- Ta-V-Pd-Al compound TaVPd2Al2 (P-4m2, #115): SCAN atomic volume 17 Å³ per atom
- Mg-Y-Au-Cd compound MgYAu2Cd2 (P-3m1, #164), (0001) biaxial strain, ε = +1.5%: HSE12 atomic volume 22 Å³ per atom
- SrLu2S2H4 (I4/mmm, #139), +0.5% uniaxial strain parallel to [100]: CHGNet 0.3.0 (machine-learned potential) atomic volume 15 Å³ per atom
- Mg2PbSeS2 (C2/m, #12): GGA-PBEsol atomic volume 21 Å³ per atom
- InAl4P4Sb (R3m, #160), +3% uniaxial strain parallel to [11-20]: GGA-PBEsol atomic volume 23 Å³ per atom
- PtPdGeSi (Pmn21, #31): OFR2 atomic volume 15 Å³ per atom
- CaPo (Fm-3m): PET-MAD-S 1.6 (machine-learned potential) atomic volume 35 Å³ per atom
- barium strontium arsenide (Ba2SrAs2) (P-3m1, #164): r²SCAN atomic volume 37 Å³ per atom